DFT results

r2SCAN meta-GGA predicts that an O atom (bonded to 3 Ga; 3.09 Å from the defect) at interstitial H (charge +1; as a hydroxyl; nearest metals Ga at 2.4 Å, Ga at 2.5 Å, Ga at 2.6 Å, Ga at 2.8 Å and Ga at 3.1 Å) in amorphous InGaO_x (In/Ga = 1/5) (remark: such values missed their lab check; a learned potential made the glass; includes a lasting rearrangement of the glass) has a quadrupole coupling C_Q of ¹⁷O of 7.22 MHz and a field-gradient asymmetry η of 0.24.
HSE06 on r2SCAN geometries predicts that an O atom (bonded to 2 Ga and 1 Zn at 1.81 to 2.00 Å) in amorphous GaZnO_x (Ga/Zn = 2/1) (no defects, quench #7) (remark: such values missed their lab check; a learned potential made the glass) has a quadrupole coupling C_Q of ¹⁷O of 5.89 MHz.
r2SCAN meta-GGA predicts that an O atom (bonded to 2 Ga and 2 Zn; 3.88 Å from the defect) at an O vacancy with one H 2.4 Å away (charge -1; as H on metal; the missing O was bonded to 1 Ga and 2 Zn; the metals nearest to the vacant site are Ga at 1.4 Å, Zn at 1.6 Å, Zn at 1.7 Å, Ga at 3.3 Å and Ga at 3.4 Å) in amorphous GaZnO_x (Ga/Zn = 1/1) (remark: such values missed their lab check; a learned potential made the glass; metals trap two of the electrons; the sign means little, as η is near 1) has a quadrupole coupling C_Q of ¹⁷O of -2.54 MHz and a field-gradient asymmetry η of 0.99.
HSE06 on r2SCAN geometries gives an O atom (bonded to 3 In and 1 Zn; 3.76 Å from the defect) at interstitial H (charge +1; as a hydroxyl; nearest metals Zn at 2.5 Å, In at 2.6 Å, In at 2.6 Å, Zn at 2.7 Å and In at 2.8 Å) in amorphous In-Zn oxide (In:Zn = 2:1) (remark: such values missed their lab check; a learned potential made the glass) a quadrupole coupling C_Q of ¹⁷O of -1.84 MHz.
LAK on r2SCAN geometries gives an O atom (bonded to 1 In and 2 Ga; 3.84 Å from the defect) at an O vacancy holding two H (charge +2; as one H on metal and a hydroxyl; the missing O was bonded to 2 Ga; nearest metals Ga at 1.8 Å, Ga at 2.0 Å, Ga at 2.7 Å, In at 3.3 Å and In at 3.5 Å) in amorphous InGaO_x (In/Ga = 1/2) (remark: such values missed their lab check; a learned potential made the glass) a quadrupole coupling C_Q of ¹⁷O of 4.94 MHz.
r2SCAN meta-GGA gives an O atom (bonded to 2 In and 2 Zn; 3.20 Å from the defect) at interstitial H (charge -1; as a hydroxyl; nearest metals In at 2.4 Å, Zn at 2.5 Å, Zn at 2.5 Å, In at 2.6 Å and Zn at 3.4 Å) in amorphous InZnO_x (In/Zn = 1/2) (remark: such values missed their lab check; a learned potential made the glass; it may ionize in a larger cell; metals trap two of the electrons, and in HSE06 such forms are almost never as stable as charge +1) a quadrupole coupling C_Q of ¹⁷O of -2.52 MHz and a field-gradient asymmetry η of 0.33.
HSE06 on r2SCAN geometries predicts that an O atom (bonded to 1 Ga and 2 Zn; 2.77 Å from the defect) at an O vacancy (charge 0; the missing O was bonded to 1 In, 1 Ga and 1 Zn; nearest metals Ga at 1.7 Å, Zn at 1.7 Å, In at 2.9 Å, Ga at 3.1 Å and Ga at 3.2 Å) in amorphous In-Ga-Zn-O (In:Ga:Zn = 1:2:1) (remark: such values missed their lab check; a learned potential made the glass; includes a lasting rearrangement of the glass) has a quadrupole coupling C_Q of ¹⁷O of 4.71 MHz.
LAK on r2SCAN geometries predicts that an O atom (bonded to 1 In and 3 Zn; 3.48 Å from the defect) at an O vacancy with one H 2.6 Å away (charge -1; as H on metal; the missing O was bonded to 3 In and 1 Zn; the metals nearest to the vacant site are In at 1.8 Å, Zn at 2.3 Å, In at 2.3 Å, In at 2.6 Å and Zn at 2.8 Å) in amorphous In-Ga-Zn-O (In:Ga:Zn = 2:1:3) (remark: such values missed their lab check; a learned potential made the glass; it may ionize in a larger cell; metals trap two of the electrons, and in HSE06 such forms are almost never as stable as charge +1) has a quadrupole coupling C_Q of ¹⁷O of -2.36 MHz.
LAK on r2SCAN geometries predicts that an O atom (bonded to 1 In and 2 Ga; 2.82 Å from the defect) at an O vacancy (charge +2; the missing O was bonded to 2 In and 2 Ga; nearest metals Ga at 2.1 Å, In at 2.3 Å, Ga at 2.4 Å, In at 2.7 Å and Ga at 3.3 Å) in amorphous In-Ga-Zn oxide (In:Ga:Zn = 2:3:1) (remark: such values missed their lab check; a learned potential made the glass) has a quadrupole coupling C_Q of ¹⁷O of -4.77 MHz.
r2SCAN meta-GGA gives an O atom (bonded to 1 Ga and 2 Zn; 2.79 Å from the defect) at an O vacancy holding two H (charge 0; as two H on metals; the missing O was bonded to 1 Ga and 3 Zn; nearest metals Ga at 1.8 Å, Zn at 2.1 Å, Zn at 2.2 Å, Zn at 3.1 Å and Zn at 3.2 Å) in amorphous GaZnO_x (Ga/Zn = 1/2) (remark: such values missed their lab check; a learned potential made the glass; includes a lasting rearrangement of the glass) a quadrupole coupling C_Q of ¹⁷O of 5.63 MHz and a field-gradient asymmetry η of 0.40.
LAK on r2SCAN geometries gives an O atom (bonded to 2 In and 2 Zn; 2.72 Å from the defect) at an O vacancy with one H 4.0 Å away (charge +1; as H on metal; the missing O was bonded to 1 In and 2 Zn; the metals nearest to the vacant site are Zn at 1.8 Å, In at 2.2 Å, Zn at 2.3 Å, In at 2.8 Å and Ga at 3.1 Å) in amorphous InGaZnO₄ cooled from the melt at 270 K/ps (remark: such values missed their lab check; a learned potential made the glass; includes a lasting rearrangement of the glass; the sign means little, as η is near 1) a quadrupole coupling C_Q of ¹⁷O of -2.21 MHz.
LAK on r2SCAN geometries predicts that an O atom (bonded to 1 Ga and 2 Zn; 2.93 Å from the defect) at interstitial H (charge -1; as a hydroxyl; nearest metals Zn at 2.4 Å, Zn at 2.5 Å, Zn at 2.5 Å, Zn at 2.8 Å and Zn at 3.1 Å) in amorphous GaZnO_x (Ga/Zn = 1/5) (remark: such values missed their lab check; a learned potential made the glass; it may ionize in a larger cell; metals trap two of the electrons, and in HSE06 such forms are almost never as stable as charge +1; the sign means little, as η is near 1) has a quadrupole coupling C_Q of ¹⁷O of -3.54 MHz.